We ran r²SCAN on ZrScTi2Ni8Al4 (space group I4/mmm) and found that its ΔEf is -0.64 eV per atom.
We ran PBEsol on neutral V_La (site 4 of 4) in MgLa₉Sn₂ (space group No. 123) (supercell size: 24 atoms, reference: pure elements) and found that its defect formation enthalpy ΔHf is 1.39 eV.
We ran r²SCAN on neutral Se_Sn in Ca₂SnSe₄ (space group No. 65) (supercell size: 28 atoms, reference: pure elements) and found that its defect formation enthalpy ΔHf is 2.12 eV.
We ran r²SCAN on the (100) surface of Pu (space group Fddd) (9.6 Å film) and found that its average distance from each atom to its closest neighbor is 2.373 angstrom, its z_max − z_min of the slab's atomic positions is 8.772 angstrom and its shortest interatomic distance is 2.362 angstrom.
When Ge_Sb in TiMn₂Sb (space group No. 225) (site fraction 1/8) is calculated with PBEsol+DMFT, the maximum long-time d-shell magnetic moment in the paramagnetic phase is 0.614 μ_B and the maximum instantaneous local moment of a d shell is 1.996 μ_B.
We ran HSE06+D3(BJ) on neutral v_Br in VBr₂I (space group No. 63) (32-atom supercell) and found that its density of states N(E) averaged over approximately EF ± 0.4 eV is 0.032 states/eV per atom, its electron spin polarization in an energy window around EF is 98.79 %, its net spin magnetic moment per cell is 17 μ_B and its largest local magnetic moment (spin contribution) is 2.207 μ_B.
When a two-dimensional structure of Mo₂Se₃Te (space group No. 10) (N = 2 layers) is calculated with EV93, the E_vac − E_CBM is 3.14 eV.
We ran PET-OMat-S (machine-learned potential) on Li_Au in In₂Au₂Sn (space group No. 164) (site fraction 1/12) (remark: doubtful: it relaxed to a cell whose proportions differ from the given one's by over 8%) and found that its substitutional energy is -0.13 eV.
We ran PBEsol on V substituting for Ru in RuB2 (space group Pmmn) (1 in 8) and found that its density of states N(E) averaged over approximately EF ± 0.4 eV is 0.204 states/eV per atom.
We ran PBEsol on Hf_Zr in ZrNbAl₄ (space group No. 216) (site fraction 1/4) and found that its density of states N(E) averaged over approximately EF ± 0.4 eV is 0.430 states/eV per atom.
We ran MS0 on SrLa₂SnO₆ (space group No. 148) and found that its computed max. energy gap near EF is 4.448 eV and its computed HOMO-LUMO energy gap ΔEHL is 4.448 eV.
When neutral Liᵢ in CdZn₂SeTe₂ (space group No. 21) (supercell size: 24 atoms, reference: pure elements) is calculated with PET-OMat-S+D3(BJ) (machine-learned potential), the defect formation enthalpy ΔHf is -0.83 eV.